DFT results

LaMnFeIr2As12 (P-1, #2) | PBEsol (remark: doubtful: it includes the strain energy of another functional's geometry) | energy of mixing from LaMn2Ir2As12 and LaFe2Ir2As12 in the C2/m structure: -25.32 meV/atom